Calculated properties

amorphous phase of In-Ga-Zn-O with 2:1:1 cation stoichiometry, O atom (bonded to 1 In, 1 Ga and 1 Zn; 3.30 Å from the defect) at interstitial H (charge -1; as a hydroxyl; nearest metals Ga at 2.4 Å, In at 2.7 Å, In at 2.9 Å, Zn at 2.9 Å and In at 3.1 Å) by LAK on r²SCAN geometries (remark: such values missed their lab check; a learned potential made the glass; the structure isn't a minimum in HSE06; it may ionize in a larger cell; metals trap two of the electrons, and in HSE06 such forms are almost never as stable as charge +1; includes a lasting rearrangement of the glass) → C_Q (e²qQ/h) of ¹⁷O 2.85 MHz
CN* adlayer on ε-TaN(10-11) (N termination), surface cell area 1.12 nm² by r²SCAN+rVV10//rev-vdW-DF2 (remark: not checked against measurements) → Ē_f per adsorbate (θ = 0.9 nm⁻², zero of energy: CH4(g), NH3(g), H2(g)) 1.01 eV, Ē_f per adsorbate (θ = 1.8 nm⁻², zero of energy: CH4(g), NH3(g), H2(g)) 1.02 eV, Ē_f per adsorbate (θ = 3.6 nm⁻², zero of energy: CH4(g), NH3(g), H2(g)) 1.20 eV, Ē_f per adsorbate (θ = 4.5 nm⁻², zero of energy: CH4(g), NH3(g), H2(g)) 1.54 eV, Ē_f per adsorbate (θ = 5.4 nm⁻², zero of energy: CH4(g), NH3(g), H2(g)) 1.75 eV, Ē_f per adsorbate (θ = 7.1 nm⁻², zero of energy: CH4(g), NH3(g), H2(g)) 2.18 eV
an O vacancy near the interface of amorphous Al2O3 on amorphous InGa3Zn2O8, 0.3 Å into the amorphous InGa3Zn2O8 from interface 1 by TASK (remark: one site in one model; a metastable level in HSE06; the glass itself may hold the carrier; includes a wider rearrangement of the stack; a lower structure may be missing; the same calculation in HSE06 missed its lab check) → +2/+1 trap level above the valence band edge of amorphous InGa3Zn2O8 2.38 eV
non-crystalline Ga2O3, Ga atom (bonded to 4 O; 2.64 Å from the defect) at interstitial H (charge -1; as a hydroxyl; nearest metals Ga at 2.5 Å, Ga at 2.6 Å, Ga at 2.6 Å, Ga at 2.7 Å and Ga at 3.0 Å) by LAK on r²SCAN geometries (remark: such values missed their lab check; a learned potential made the glass; metals trap two of the electrons, and in HSE06 such forms are almost never as stable as charge +1) → C_Q (e²qQ/h) of ⁷¹Ga -14.8 MHz
the reaction Nb(CH3O)3* → Nb(CH3O)2* + CH3O* on Si-terminated NbSi2(10-12) by harmonic transition-state theory on RPBE//rev-vdW-DF2 (remark: the surface itself rearranges) → base-10 logarithm of the forward reaction rate constant in s⁻¹ at 200 °C 9.4, base-10 logarithm of the forward reaction rate constant in s⁻¹ at 300 °C 10.1, base-10 logarithm of the forward reaction rate constant in s⁻¹ at 400 °C 10.5, log10 of the reverse rate constant in s⁻¹ at 300 °C, per site at unit coverages 4.1
gaseous TeS2, name: tellurium disulfide by B2GP-PLYP-D3(BJ)//ωB97X-D3(BJ) → adiabatic electron affinity EA_ad 2.55 eV
amorphous phase of In-Ga-Zn-O with 2:1:3 cation stoichiometry, O atom (bonded to 2 In and 2 Zn; 3.27 Å from the defect) at an O vacancy holding two H (charge +2; as one H on metal and a hydroxyl; the missing O was bonded to 1 In and 2 Zn; nearest metals Zn at 1.9 Å, In at 2.2 Å, Zn at 2.4 Å, In at 3.1 Å and Zn at 3.6 Å) by LAK on r²SCAN geometries (remark: such values missed their lab check; a learned potential made the glass) → C_Q (e²qQ/h) of ¹⁷O 2.13 MHz
wurtzite Ga0.75Sc0.25N with B on 8.33% of the cation sites, stress-free, one quasi-random Ga32Sc12B4N48 cell by PBEsol (remark: not checked against measurements) → thickness coupling coefficient kt² 7.4 %
slab model of the orthorhombic Pca21 HfO2 (100) surface (free-standing, 6 cation layers), polar axis [001], 2 added O (peroxo) per side per 25 Å² cell by r²SCAN+rVV10 (remark: not checked against measurements) → effective co-ordination number of cation layer 1, counting inwards from each face and averaging the two 6.6, effective co-ordination number of cation layer 2, counting inwards from each face and averaging the two 6.5, effective co-ordination number of cation layer 3, counting inwards from each face and averaging the two 6.7
amorphous Al2O3 with 7.2 OH per nm², MoO2Cl2 adsorbed on a full inhibitor layer of dichlorodimethylsilane (bound by SiMe2Cl2 + H* → SiC2H6Cl* + HCl; 3.6 per nm²), less one molecule per cell,, 1.11 nm² cell, gas at 10 Pa by transition-state theory on optB88-vdW//r²SCAN+rVV10 (remark: not checked against measurements; one patch of a glass that a learned potential made; the slab has a lower form; with estimated vibrations) → log10 θ_mol,eq (fractional, non-reactive) at 400 °C -7.4
reaction PbH4(g) → PbH3(g) + H(g) by ωB97M-V//ωB97X-D3(BJ) (remark: not checked against measurements) → 0 K bond dissociation energy 2.86 eV
the reaction Mo(CH2CHCH2)3(CH2CHCH)* → Mo(CH2CHCH2)3* + CH2CHCH* on Mo(110) by optB88-vdW//rev-vdW-DF2 (remark: the same calculation in rev-vdW-DF2 missed its lab check; the barrier may be far too high, as the path may not begin at the reactant's lowest pose; only an estimate, as no saddle converged) → activation energy from the adsorbed reactant 1.44 eV